Computed values

formula	space group	system	method	remark	E_rel (reference: P3m1 ordering, 33% unlike pairs) [meV/atom]
InAlBAs3	P3m1	P3m1-ordered, unlike-pair fraction 50%	GAM	doubtful: it includes the strain energy of another functional's geometry	-38.93